orthorhombic LuMnGe₂ [No. 65]
functional: r2SCAN meta-GGA
shear modulus: 65 GPa
Young's modulus: 154 GPa